First-principles data

## gas-phase reaction BiHCl2 → BiCl2 + H
ωB97M(2)//PBE0-D3(BJ) results
remark: not checked against measurements
BDE_298: 222.1 kJ mol⁻¹

## the gas-phase reaction Ti(CH2Ph)Cl3 → TiCl3 + CH2Ph
PBE0-D3(BJ) results
BDE_298: 170.7 kJ mol⁻¹
entropy of reaction at 298 K and 1 bar: 176 J/(mol K)

## gas-phase reaction Zn(acac)2(OMe2) → Zn(acac)2 + Me2O, acac: acetylacetonato
ωB97M-V//PBE0-D3(BJ) results
remark: not checked against measurements; a ligand is only loosely held
BDE_298: 25.9 kJ mol⁻¹
reaction free energy at 298 K and 1 bar: -17 kJ mol⁻¹
reaction free energy at 500 K and 1 bar: -50 kJ mol⁻¹
reaction free energy at 700 K and 1 bar: -82 kJ mol⁻¹

## the gas-phase reaction ScCp2(iPr) → ScCp2 + iPr
ωB97M-V//PBE0-D3(BJ) results
remark: not checked against measurements
BDE_298: 223.0 kJ mol⁻¹
reaction free energy at 298 K and 1 bar: 159 kJ mol⁻¹
reaction free energy at 500 K and 1 bar: 117 kJ mol⁻¹
reaction free energy at 700 K and 1 bar: 77 kJ mol⁻¹

## gas-phase reaction GeCl2(NH2Me) → GeCl2 + MeNH2
r2SCAN-D4//PBE0-D3(BJ) results
remark: not checked against measurements
BDE_298: 107.7 kJ mol⁻¹

## the gas-phase reaction SnCl2(OH)2 → SnCl(OH)2 + Cl
r2SCAN-D4//PBE0-D3(BJ) results
BDE_298: 349.0 kJ mol⁻¹

## gas-phase reaction AlH3(NMe3) → AlH3 + NMe3
ωB97M-V//PBE0-D3(BJ) results
remark: this method missed its lab check
BDE_298: 136.2 kJ mol⁻¹
reaction free energy at 298 K and 1 bar: 91 kJ mol⁻¹
reaction free energy at 500 K and 1 bar: 61 kJ mol⁻¹
reaction free energy at 700 K and 1 bar: 32 kJ mol⁻¹

## gas-phase reaction Co(SiCl3)(CO)4 → Co(CO)4 + SiCl3
r2SCAN-D4//PBE0-D3(BJ) results
remark: not checked against measurements
BDE_298: 248.1 kJ mol⁻¹